Computed values

Al substituting for Ge in GeSiC2 (P-6m2) (1 in 9) was studied in r²SCAN, where its theoretical max. energy gap near EF equals 1.372 eV and its theoretical energy of the lowest unoccupied state relative to the highest occupied state equals 0.000 eV. A neutral Si interstitial in pyrite-type SiAs2 (Pa-3, No. 205) (supercell of 24 atoms) was studied in GGA-PBE, where its N(E) within ~0.4 eV of EF equals 0.246 states/eV per atom. Ga on the Sn site (next to 3 Ge and 1 Si) in SnGeSi (P3m1, No. 156) (25% Ga-doped) was studied in LDA, where its N(E) within ~0.4 eV of EF equals 0.176 states/eV per atom. Neutral interstitial H in Ba2TiTaO6 (P4/mmm, No. 123) (supercell size: 30 atoms, reference: pure elements) was studied in MACE-MPA-0 (machine-learned potential), where its defect formation enthalpy ΔHf equals 1.81 eV. The (110) surface of MnRhP4 (P2/m) (4.8 Å film) was studied in PBE+rVV10L (remark: doubtful), where its workfunction equals 4.84 eV. Within r²SCAN, Al substituting for Ge in Ru2GeSi (P4/mmm) (1 in 8) (remark: doubtful: it includes the strain energy of another functional's geometry) is found to have a substitutional energy of -1.56 eV. Within LAK, Ge substituting for N in InGaNAs (P3m1) (under +2.4% of biaxial strain in the (0001) plane (on the ordered crystal's own axes), 1 in 9) is found to have a N(E) within ~0.4 eV of EF of 0.218 states/eV per atom. Within r²SCAN, a neutral O interstitial in Ge3SiO8 (Cmmm, No. 65) (supercell of 24 atoms) is found to have a theoretical max. energy gap near EF of 2.492 eV and a theoretical energy of the lowest unoccupied state relative to the highest occupied state of 2.492 eV.